DFT results

ordered Sr0.5Ca0.5SO4 [P-3m1], point defect N_O (1-fold site), 1 in 24 by AM05 (remark: doubtful: it includes the strain energy of another functional's geometry) => ΔE_sub 4.87 eV
KNaSmTaO5 [P4/nmm] by r2SCAN => volume per atom 14.8 Å^3/atom
MnCoSb [Fm-3m] by HSE03 => average DOS within approximately ±0.4 eV of the Fermi level 0.357 states/eV per atom, spin polarization near EF 9.69 %, largest local magnetic moment (spin contribution) 3.999 μB
AgHgF6 [P-1], neutral point defect F_i, 32-atom cell by MVS => average DOS within approximately ±0.4 eV of the Fermi level 0.226 states/eV per atom